Computed values

- C14 Laves phase YTc$_{2}$: DFT (r2SCAN) reflectance (450 nm) 61 %, reflectance (550 nm) 63 %, reflectance (633 nm) 65 %, reflectance (650 nm) 65 %
- Zn$_{2}$InAs$_{2}$ (space group P$\bar{3}$m1, trigonal): DFT (r2SCAN) volume 20.8 Å³ per atom